Simulation summary

| crystal | case | method | remark | ¹⁷O quadrupolar coupling constant C_Q [MHz] |
|---|---|---|---|---|
| amorphous InGaZnO4 (cooled at 270 K/ps) | O atom (bonded to 1 In, 1 Ga and 2 Zn; 3.85 Å from the defect) at an O vacancy holding one H (charge +1; as H on metal; the missing O was bonded to 1 In, 1 Ga and 2 Zn; nearest metals Ga at 1.9 Å, In at 2.2 Å, Zn at 2.3 Å, Zn at 2.5 Å and Zn at 3.6 Å) | HSE06 on r2SCAN geometries | such values missed their lab check; a learned potential made the glass; includes a lasting rearrangement of the glass | -2.69 |